formula & system & theory & remark & net s spin on the atom (in its PAW sphere) [electrons] & net p spin on the atom (in its PAW sphere) [electrons] & net d spin on the atom (in its PAW sphere) [electrons] \\
\hline
amorphous InGaZnO4 & In atom (neighbours O at 2.06, 2.09, 2.11 and 2.17 Å; nearest metal Zn at 2.98 Å; 2.07 Å from the defect) at an O vacancy (charge +1; the missing O was bonded to 3 In and 1 Ga; nearest metals In at 2.1 Å, In at 2.2 Å, In at 2.3 Å, Ga at 2.3 Å and Ga at 3.3 Å) & r2SCAN meta-GGA & a learned potential made the glass; it may ionize in a larger cell; this form is never the stable one in HSE06 & 0.029 & 0.024 & 0.009 \\
amorphous Ga-Zn oxide (Ga:Zn = 1:1) & Ga atom (neighbours O at 1.81, 1.83, 1.87 and 1.90 Å; nearest metal Zn at 3.05 Å; 4.19 Å from the defect) at an O vacancy (charge +1; the missing O was bonded to 2 Ga and 1 Zn; nearest metals Ga at 1.6 Å, Zn at 2.6 Å, Ga at 2.7 Å, Ga at 3.1 Å and Zn at 3.2 Å) & r2SCAN meta-GGA & a learned potential made the glass; this form is never the stable one in HSE06 & 0.005 & 0.006 & 0.002 \\